Simulation summary

| Formula | Case | Method | Remark | avg. ICOHP (Mo–Mo back bonds, intact), before modification, surface Mo binding 2 added N [eV] | Final-state average ICOHP of the unbroken back bonds to Mo of surface Mo atoms having 2 added N neighbours [eV] |
|---|---|---|---|---|---|
| initially bare Mo(100), after adsorbing 5.1 N per nm² | 0.79 nm² cell | r2SCAN+rVV10 | from a provisional projection; r2SCAN+rVV10's magnetism here may be an artefact | -2.18 | -1.53 |